Calculated properties

ScGaN2 in Pna21 was studied in an independent-particle absorption spectrum (r2SCAN, shifted to HSE06's gap), where its computed height of the onset of absorption above the band gap equals 0.16 eV, its birefringence at 589 nm equals 0.017 and its refractive index at 589 nm equals 2.41.
Within an independent-particle absorption spectrum (r2SCAN, shifted to HSE06's gap), Li$_{2}$MgGeTe$_{4}$ in I$\bar{4}$2m is found to have a computed height of the onset of absorption above the band gap of 0.30 eV, a birefringence at 589 nm of 0.128 and a refractive index at 589 nm of 2.97.
Within r2SCAN+U, SrCo$_{2}$(PO$_{4}$)$_{2}$ in P$\bar{3}$ (gap: own, wavelength: 589, thickness: 500) is found to have a computed height of the onset of absorption above the band gap of 0.08 eV, a computed Kane energy of the transition across the least direct gap of 0.03 eV, a refractive index at 589 nm of 1.68 and a birefringence at 589 nm of 0.012.
Si$_{3}$As$_{4}$ in P$\bar{4}$3m (gap: own, wavelength: 589, thickness: 500) was studied in DFT-r2SCAN, where its computed height of the onset of absorption above the band gap equals 0.26 eV, its computed Kane energy of the transition across the least direct gap equals 0.02 eV, its refractive index at 589 nm equals 4.14 and its birefringence at 589 nm equals 0.000.
Within an independent-particle absorption spectrum (r2SCAN, shifted to HSE06's gap), Zn3BeS4 in I-42m is found to have a computed height of the onset of absorption above the band gap of 0.04 eV.
Within an independent-particle absorption spectrum (r2SCAN, shifted to HSE06's gap), tetragonal calcium titanate (gap: HSE06, wavelength: 589, thickness: 500) is found to have a computed height of the onset of absorption above the band gap of 0.15 eV, a refractive index at 589 nm of 2.32 and a birefringence at 589 nm of 0.002. Experimentally, CaTiO3 (perovskite, Pnma) has a size of the birefringence of 0.017 (at 589 nm). Experimentally, CaTiO3 (perovskite, orthorhombic, Pnma) has a refractive index of 2.38 (at 589 nm).
tantalum pentoxide in Pmmn (gap: HSE06, wavelength: 589, thickness: 500) was studied in an independent-particle absorption spectrum (r2SCAN, shifted to HSE06's gap), where its computed height of the onset of absorption above the band gap equals 0.95 eV, its refractive index at 589 nm equals 2.13 and its birefringence at 589 nm equals 0.284. Measurements on Ta2O5 (phase not stated) find a refractive index of 2.28 (at 400 nm).
Within r2SCAN+U, SrV$_{3}$O$_{7}$ in Pmmn (gap: own, wavelength: 589, thickness: 500) is found to have a computed height of the onset of absorption above the band gap of 0.17 eV, a computed Kane energy of the transition across the least direct gap of 0.03 eV, a refractive index at 589 nm of 2.17 and a birefringence at 589 nm of 0.294.